First-principles data

We ran r2SCAN on r2SCAN+rVV10 geometries on reacted SF4 (split into FS (on Ti) and 3 × F (on Ti)) on bare TiN(100) (coverage 0.86 per nm²) (remark: other products may be lower) and found that its WF after adsorption is 4.85 eV.